* ZnMgS2 (P-4m2), -1% (001) biaxial strain: DFT-PBEsol energy relative to the unstrained structure 1.105 meV/atom, half-trace of the in-plane stress tensor (compression negative) -0.719 GPa
* Ga2In2Se3Te (Cm), +2% (100) biaxial strain: DFT (LDA) energy relative to the unstrained structure 5.606 meV/atom, half-trace of the in-plane stress tensor (compression negative) 1.608 GPa
* ZnHg2SeTe2 (Imm2), uniaxial [100] strain of -3.6%: Stillinger-Weber (force field) energy relative to the unstrained structure 3.424 meV/atom, uniaxial normal stress (compression negative) -1.004 GPa
* Mg2CaP2 (P-3m1), uniaxial [0001] strain of -1.2%: PBEsol+D3(BJ) energy relative to the unstrained structure 0.860 meV/atom, uniaxial normal stress (compression negative) -1.110 GPa
* zinc-blende InP (F-43m), +1.2% shear strain between [110] and [001]: DFT (LDA) energy relative to the unstrained structure 0.506 meV/atom, τ 0.542 GPa
* 4H-germanium, uniaxial [11-20] strain of -2.4%: Tersoff (force field) energy relative to the unstrained structure 5.860 meV/atom, uniaxial normal stress (compression negative) -3.423 GPa
* RhBaO6I (P312), under +2.25% shear between [11-20] and [0001]: DFT-r2SCAN energy relative to the unstrained structure 0.840 meV/atom, τ 0.767 GPa
* MgSnP2O8 (C2/m), -1.5% biaxial strain in the (100) plane, other dimensions held: DFT-PBEsol energy relative to the unstrained structure 4.191 meV/atom, half-trace of the in-plane stress tensor (compression negative) -4.062 GPa
* Te (tellurium) (P3121), uniaxial [0001] strain of -1%: PBEsol+D3(BJ) (remark: doubtful: it relaxed to a cell whose proportions differ from the given one's by over 8%) energy relative to the unstrained structure 0.557 meV/atom, uniaxial normal stress (compression negative) -0.567 GPa
* RuWV4 (Cmmm), -2% (001) biaxial strain: PET-MAD-S 1.6 (machine-learned potential) energy relative to the unstrained structure 9.622 meV/atom, half-trace of the in-plane stress tensor (compression negative) -5.660 GPa
* K2S (potassium sulphide) (Fm-3m), +3% strain along the [111] axis, no transverse cell relaxation: PET-OMAD-S (machine-learned potential) energy relative to the unstrained structure 2.825 meV/atom, uniaxial normal stress (compression negative) 0.890 GPa
* Se (selenium) (P3121), under +1.5% shear between [11-20] and [0001]: vdW-DF2 energy relative to the unstrained structure 0.376 meV/atom, τ 0.252 GPa